* Fe8O9(OH)6 (space group C2/m): r²SCAN+U+rVV10 enthalpy of formation -1.50 eV per atom
* Sn3Ge2 (space group R-3m): r2SCAN enthalpy of formation 0.04 eV per atom
* TiW2Ni (space group Pmmm): r2SCAN enthalpy of formation 0.00 eV per atom
* In2W3N6 (space group P63/mcm): r2SCAN enthalpy of formation -0.34 eV per atom
* TiTaFe6 (space group R-3m): r2SCAN enthalpy of formation -0.03 eV per atom
* LaAg3Sb2 (space group P4/nmm): r²SCAN+rVV10 enthalpy of formation -0.56 eV per atom
* SrCa2In2N4 (space group P-3m1): r2SCAN enthalpy of formation -0.53 eV per atom
* Fe4Pt3Ga (space group I4/mmm): r2SCAN enthalpy of formation -0.33 eV per atom